Computed values

formula	system	method	remark	atom-averaged electrostatic potential of the upper layer minus that of the lower layer [mV]
a bilayer of α-In2Se3 (fourfold side up) on α-In2Se3 (fourfold side down) in AbBcA BaCcB stacking	under a vertical pressure of 2 GPa, sites lettered from the bottom, anions in capitals	rev-vdW-DF2 with spin-orbit coupling	not checked against measurements; a layer's own planes slip at some shifts, so it may keep its form only by symmetry	51.2